[r2SCAN+rVV10, against HSE06's band edges] LaTeCl (Pnma), S-on-Cl substitution (SCl): acceptor transition level of the dopant relative to the valence-band maximum = 0.22 eV, deepest defect level measured from the nearest band edge = 0.22 eV
[r2SCAN+rVV10, against HSE06's band edges] Zn3BeSe4 (I-42m), As on Se's site: acceptor transition level of the dopant relative to the valence-band maximum = 0.94 eV, deepest defect level measured from the nearest band edge = 0.94 eV
[r2SCAN+rVV10, against HSE06's band edges] CuPS₃ (P4₂/mnm), Si-on-P substitution (SiP): acceptor transition level of the dopant relative to the valence-band maximum = 0.24 eV, deepest defect level measured from the nearest band edge = 0.24 eV
[r2SCAN+rVV10, against HSE06's band edges] ordered Na₀.₇₅Li₀.₂₅BaTeF (P4̄2m), K-on-Ba substitution (KBa): acceptor transition level of the dopant relative to the valence-band maximum = 0.57 eV, deepest defect level measured from the nearest band edge = 0.57 eV
[r2SCAN, against HSE06's band edges] ScIn₅GaAl₅TeS₁₇ (P1), Be-on-Al substitution (BeAl): acceptor transition level of the dopant relative to the valence-band maximum = 0.67 eV, deepest defect level measured from the nearest band edge = 0.67 eV
[r2SCAN+rVV10, against HSE06's band edges] Y₂Pd₂O₇ (Fd3̄m), Ca-on-Y substitution (CaY): acceptor transition level of the dopant relative to the valence-band maximum = 0.31 eV, deepest defect level measured from the nearest band edge = 0.31 eV
[r2SCAN+rVV10, against HSE06's band edges] SbO₂F (P2₁/c), Ge-on-Sb substitution (GeSb): acceptor transition level of the dopant relative to the valence-band maximum = 1.67 eV, deepest defect level measured from the nearest band edge = 1.63 eV
[r2SCAN+rVV10, against HSE06's band edges] Mg₄Se₃Br₂ (Fdd2), Li-on-Mg substitution (LiMg): acceptor transition level of the dopant relative to the valence-band maximum = 0.43 eV, deepest defect level measured from the nearest band edge = 0.43 eV
[r2SCAN+rVV10, against HSE06's band edges] Rb₃K₃Sn₂O₃I₄ (P3̄m1), Te-on-I substitution (TeI): acceptor transition level of the dopant relative to the valence-band maximum = 1.09 eV, deepest defect level measured from the nearest band edge = 1.09 eV
[r2SCAN, against HSE06's band edges] Ag₂Au₃Sc₅O₁₀ (C2/m), N-on-O substitution (NO): acceptor transition level of the dopant relative to the valence-band maximum = 0.62 eV, deepest defect level measured from the nearest band edge = 0.62 eV
[r2SCAN+rVV10, against HSE06's band edges] Mg₂CdTe₃ (Cc), Li-on-Mg substitution (LiMg): acceptor transition level of the dopant relative to the valence-band maximum = 0.50 eV, deepest defect level measured from the nearest band edge = 0.50 eV
[r2SCAN+rVV10, against HSE06's band edges] Na₂PdBr₂Cl₂ (Cmce), S-on-Cl substitution (SCl): acceptor transition level of the dopant relative to the valence-band maximum = 1.18 eV, deepest defect level measured from the nearest band edge = 1.12 eV
[r2SCAN+rVV10, against HSE06's band edges] KYCdSeS₂ (R3m), P-on-S substitution (PS): acceptor transition level of the dopant relative to the valence-band maximum = 0.78 eV, deepest defect level measured from the nearest band edge = 0.78 eV
[a hydrogen-like model (on r2SCAN's band mass)] LiBa₂Sr₂AgSc₂HfO₈Te₂ (I4̄m2), N-on-O substitution (NO) (remark: a hydrogen-like estimate): acceptor transition level of the dopant relative to the valence-band maximum = 0.03 eV, deepest defect level measured from the nearest band edge = 0.03 eV
[r2SCAN+rVV10, against HSE06's band edges] Ag2PdCl4 (Cmce), S on Cl's site: acceptor transition level of the dopant relative to the valence-band maximum = 0.98 eV, deepest defect level measured from the nearest band edge = 0.98 eV
[r2SCAN+rVV10, against HSE06's band edges] lutetium oxyselenide (P3̄m1), N-on-O substitution (NO): acceptor transition level of the dopant relative to the valence-band maximum = 0.31 eV, deepest defect level measured from the nearest band edge = 0.31 eV
[a hydrogen-like model (on r2SCAN's band mass)] T2-MgAl₂C₂, Be-on-Al substitution (BeAl) (remark: a hydrogen-like estimate): acceptor transition level of the dopant relative to the valence-band maximum = 0.02 eV, deepest defect level measured from the nearest band edge = 0.02 eV
[r2SCAN+rVV10, against HSE06's band edges] magnesium selenide (P6₃/mmc), Li-on-Mg substitution (LiMg): acceptor transition level of the dopant relative to the valence-band maximum = 0.38 eV, deepest defect level measured from the nearest band edge = 0.38 eV
[a hydrogen-like model (on r2SCAN+rVV10's band mass)] Be₃TeSe₂ (P3m1), Li-on-Be substitution (LiBe) (remark: a hydrogen-like estimate): acceptor transition level of the dopant relative to the valence-band maximum = 0.11 eV, deepest defect level measured from the nearest band edge = 0.11 eV
[a hydrogen-like model (on r2SCAN's band mass)] GaAl4P5 (Cmc21), Be on Al's site (remark: a hydrogen-like estimate): acceptor transition level of the dopant relative to the valence-band maximum = 0.11 eV, deepest defect level measured from the nearest band edge = 0.11 eV